DFT results

| Formula | System | Functional | Electron work function [eV] |
|---|---|---|---|
| B2 TiCo | (111) surface plane | r2SCAN | 3.62 |